{"formula": "rhombohedral Zn₂HfSnO₆", "sg": "R3", "case": "Ga-on-Zn substitution (site 1 of 2), 1 in 8", "xc": "GGA-PBEsol", "lattice constant a [Å]": 5.284, "lattice constant c [Å]": 14.21, "mean distance from the doped site to its 3 nearest neighbours [Å]": 1.938, "change in volume per atom [%]": 0.653}